Computed values

Formula, Symmetry, Case, Method, Remark, Substitution energy E_sub [eV]
MnSb2S4, "P-1, no. 2", "N_S (site 2 of 4), 1 in every 16 substituted", r²SCAN+rVV10, "not the ground state; doubtful: the cells may differ in a second way, such as a distortion that only some of them made, so their differences needn't come from the stated change", 1.9
Sr2ZnSb2, "Ibam, no. 72", "Sn_Sb, 1 in every 12 substituted", DFT-PBEsol, doubtful: it relaxed to a cell whose proportions differ from the given one's by over 8%, 1.1
Zr2TiS2Se4, "P3m1, no. 156", "Nb_Zr (next to 6 Se), 1 in every 8 substituted", rVV10, -, 1.6
PdAuNiSn2, "P3m1, no. 156", "Pb_Sn (next to 3 Ni and 3 Pd), 1 in every 12 substituted", rMS-RPBEl, doubtful: it includes the strain energy of another functional's geometry, 0.9
Pd4CuIn, "C2/m, no. 12", "Li_Pd (next to 2 Cu, 3 In and 7 Pd), 1 in every 24 substituted", BEEF-vdW, doubtful: it includes the strain energy of another functional's geometry, -0.6
Sc3RuAl2, "P4/mmm, no. 123", "Ni_Ru, 1 in every 4 substituted", vdW-DF-cx, doubtful: it includes the strain energy of another functional's geometry, 0.5
K2MgC2O6, R-3m, "Ag substituting for Mg, 1 in 4", DFT-PBEsol, -, 6.8
stannite-type Cu2ZnGeTe4, -, "Ni_Ge, 1 in every 4 substituted", SOGGA, doubtful, 0.5
ordered Sc0.25In0.5Al0.25N, "P2/m, no. 10", "Ge_Al, 1 in every 4 substituted", DFT-PBEsol, -, 3.1
Pt, Fm-3m, "Fe substituting for Pt, 1 in 27", DFT-r2SCAN, doubtful, -1.4
α-TeO2, "P41212, no. 92", "P_Te, 1 in every 8 substituted", DFT-HSE06, -, -2.2
YCuTe2, "P2/m, no. 10", "As_Te (next to 2 Cu), 1 in every 16 substituted", DFT-PBEsol, doubtful: it includes the strain energy of another functional's geometry, 0.6
2H-NbS2, P63/mmc, "Si substituting for S, 1 in 16", r²SCAN+rVV10, -, 2.2
ordered K0.5Na0.5CdSb, "P-3m1, no. 164", "Cs_K, 1 in every 4 substituted", MACE-MPA-0 (machine-learned potential), -, 0.0
5H-CaAlSi, "P-6m2, no. 187", "As_Si (site 3 of 3), 1 in every 20 substituted", DFT-r2SCAN, doubtful, -0.6
CsCl-type CoGa, -, "Rh_Ga, 1 in every 16 substituted", MS-PBEl, doubtful: it includes the strain energy of another functional's geometry, 1.4